Computed values

Compound; Symmetry; Functional; Average ħω_LO [meV]
tetragonal La2Cu2O2TeS; P4mm; DFT-r2SCAN; 35